Task: estimate the r2SCAN on HSE06 geometries result for a C–Zr defect pair (C<sub>O</sub>–Zr<sub>Hf</sub>) in m-hafnium(IV) oxide (charge +3, spin 1/2, on the O site with 3 Hf at a mean 2.08 Å, about C1 symmetry, nucleus: C with 2 O at 1.38 to 1.40 Å, 2 Hf at 2.31 to 2.45 Å and 1 Zr at 2.63 Å, part of the defect and with the most spin).
Answer: net unpaired spin inside the atomic Voronoi polyhedron 0.542 electrons